First-principles data

* second transition state in the aqueous cleavage of the Si-N bond of SiF3-NHSi(OH)3 (a cluster model of silicon nitride) by HF with H3O⁺, 3 further explicit waters, etchant at 1 mol/L, its parts already together, associative path; at this point: H transfer: ωB97M-V/SMD//B3LYP-D4 bond order (Wiberg) of the Si–N linkage to the departing fragment 0.62, net atomic charge of the silicon centre from intrinsic atomic orbitals 2.04 e, IAO charge on the leaving N -1.11 e
* third intermediate in the aqueous cleavage of the Si-N bond of SiF3-N(SiH3)2 (a cluster model of silicon nitride) by HF, 3 further explicit waters, etchant at 1 mol/L, associative path; at this point: adduct: ωB97M-V/SMD//B3LYP-D4 bond order (Wiberg) of the Si–N linkage to the departing fragment 0.40, net atomic charge of the silicon centre from intrinsic atomic orbitals 1.98 e, IAO charge on the leaving N -1.09 e, Wiberg bond order of the new Si–O bond 0.43
* TS1 for cleavage of the Si–N bond of Si(NHSiH₃)₃–NH₂ (silicon nitride cluster model) by aqueous H₃PO₄, 3 further explicit waters, etchant at 1 mol/L, associative path; at this point: Si-O forms: ωB97M-V/SMD//B3LYP-D4 bond order (Wiberg) of the Si–N linkage to the departing fragment 0.52, net atomic charge of the silicon centre from intrinsic atomic orbitals 1.76 e, IAO charge on the leaving N -0.77 e, Si-O Wiberg bond order (forming bond) 0.06
* first transition state in the aqueous cleavage of the Si-N bond of SiH3-NHSiH3 (a cluster model of hydrogen-rich nitride or polysilazane) by HF with H3O⁺, 3 further explicit waters, etchant at 1 mol/L, its parts already together, associative path; at this point: Si-F forms and H transfer: ωB97M-V/SMD//B3LYP-D4 bond order (Wiberg) of the Si–N linkage to the departing fragment 0.54, net atomic charge of the silicon centre from intrinsic atomic orbitals 0.92 e, IAO charge on the leaving N -0.94 e, Si-F Wiberg bond order (forming bond) 0.19
* transition state 3 for aqueous-phase rupture of the Si–N bond by HF in a Si(NH₂)₂(OH)-N(SiH₃)₂ cluster representing silicon nitride, 3 further explicit waters, etchant at 1 mol/L, associative path; at this point: Si-O forms and H transfer: ωB97M-V/SMD//B3LYP-D4 bond order (Wiberg) of the Si–N linkage to the departing fragment 0.69, net atomic charge of the silicon centre from intrinsic atomic orbitals 1.83 e, IAO charge on the leaving N -1.34 e, Si-O Wiberg bond order (forming bond) 0.09
* third transition state in the aqueous cleavage of the Si-N bond of SiH2(NH2)-NHSiH3 (a cluster model of hydrogen-rich nitride or polysilazane) by HF2⁻, 3 further explicit waters, etchant at 1 mol/L, associative path; at this point: H transfer: ωB97M-V/SMD//B3LYP-D4 bond order (Wiberg) of the Si–N linkage to the departing fragment 0.51, net atomic charge of the silicon centre from intrinsic atomic orbitals 1.35 e, IAO charge on the leaving N -1.06 e
* fifth transition state in the aqueous cleavage of the Si-N bond of Si(NHSiH3)F2-NHSiH3 (a cluster model of silicon nitride) by HF with H3O⁺, 3 further explicit waters, etchant at 1 mol/L, its parts already together, associative path; at this point: H transfer: ωB97M-V/SMD//B3LYP-D4 bond order (Wiberg) of the Si–N linkage to the departing fragment 0.45, net atomic charge of the silicon centre from intrinsic atomic orbitals 1.92 e, IAO charge on the leaving N -0.93 e
* intermediate 1 for H₃PO₄-assisted Si-N hydrolysis of Si(NHSiH₃)₂(OH)-NHSiH₃ (Si3N4 cluster model) in water, 3 further explicit waters, etchant at 1 mol/L, associative path; at this point: adduct: ωB97M-V/SMD//B3LYP-D4 bond order (Wiberg) of the Si–N linkage to the departing fragment 0.39, net atomic charge of the silicon centre from intrinsic atomic orbitals 1.74 e, IAO charge on the leaving N -0.93 e
* third transition state in the aqueous cleavage of the Si-N bond of Si(NHSiH3)2(NH2)-NHSiH3 (a cluster model of silicon nitride) by acid hydrolysis with H3O⁺, 3 further explicit waters, etchant at 1 mol/L, associative path; at this point: H transfer: ωB97M-V/SMD//B3LYP-D4 bond order (Wiberg) of the Si–N linkage to the departing fragment 0.63, net atomic charge of the silicon centre from intrinsic atomic orbitals 1.71 e, IAO charge on the leaving N -1.07 e
* fourth intermediate in the aqueous cleavage of the Si-N bond of Si(NH2)3-N(SiH3)2 (a cluster model of silicon nitride) by water (helped by NH3), 3 further explicit waters, etchant at 1 mol/L, associative path; at this point: adduct: ωB97M-V/SMD//B3LYP-D4 bond order (Wiberg) of the Si–N linkage to the departing fragment 0.37, net atomic charge of the silicon centre from intrinsic atomic orbitals 1.70 e, IAO charge on the leaving N -1.13 e, Wiberg bond order of the new Si–O bond 0.85
* INT2 for aqueous HF-assisted Si–N hydrolysis of the Si3N4 model cluster Si(NH₂)₂(OH)-NHSiH₃, 3 further explicit waters, etchant at 1 mol/L, associative path; at this point: adduct: ωB97M-V/SMD//B3LYP-D4 bond order (Wiberg) of the Si–N linkage to the departing fragment 0.75, net atomic charge of the silicon centre from intrinsic atomic orbitals 1.77 e, IAO charge on the leaving N -1.19 e
* transition state 1 of the SiF₃-N(SiH₃)₂ + H₂PO₄⁻ reaction in water (Si-N cleavage, silicon nitride cluster model), 3 further explicit waters, etchant at 1 mol/L, associative path; at this point: Si-O forms: ωB97M-V/SMD//B3LYP-D4 bond order (Wiberg) of the Si–N linkage to the departing fragment 0.80, net atomic charge of the silicon centre from intrinsic atomic orbitals 2.01 e, IAO charge on the leaving N -1.35 e, Si-O Wiberg bond order (forming bond) 0.19
* third transition structure along the Si–N scission pathway for the aqueous reaction of H₂F₃⁻ with silicon nitride modeled as a Si(NHSiH₃)₂F-NHSiH₃ cluster, 3 further explicit waters, etchant at 1 mol/L, associative path; at this point: Si-N breaks: ωB97M-V/SMD//B3LYP-D4 bond order (Wiberg) of the Si–N linkage to the departing fragment 0.16, net atomic charge of the silicon centre from intrinsic atomic orbitals 1.91 e, IAO charge on the leaving N -0.99 e
* third intermediate in the aqueous cleavage of the Si-N bond of Si(NH2)3-NHSiH3 (a cluster model of silicon nitride) by water (helped by F⁻), 3 further explicit waters, etchant at 1 mol/L, associative path; at this point: adduct: ωB97M-V/SMD//B3LYP-D4 bond order (Wiberg) of the Si–N linkage to the departing fragment 0.38, net atomic charge of the silicon centre from intrinsic atomic orbitals 1.70 e, IAO charge on the leaving N -0.95 e, Wiberg bond order of the new Si–O bond 0.89
* intermediate in the aqueous cleavage of the Si-N bond of Si(NHSiH3)3-NH2 (a cluster model of silicon nitride) by HF, 3 further explicit waters, etchant at 1 mol/L, associative path; at this point: adduct: ωB97M-V/SMD//B3LYP-D4 bond order (Wiberg) of the Si–N linkage to the departing fragment 0.44, net atomic charge of the silicon centre from intrinsic atomic orbitals 1.74 e, IAO charge on the leaving N -0.77 e, Wiberg bond order of the new Si–F bond 0.43
* the seventh transition state in the aqueous cleavage of the Si-N bond of Si(NH2)2F-NHSiH3 (a cluster model of silicon nitride) by HF, 6 further explicit waters, etchant at 1 mol/L, associative path; at this point: Si-N breaks: ωB97M-V/SMD//B3LYP-D4 bond order (Wiberg) of the Si–N linkage to the departing fragment 0.14, net atomic charge of the silicon centre from intrinsic atomic orbitals 1.87 e, IAO charge on the leaving N -0.98 e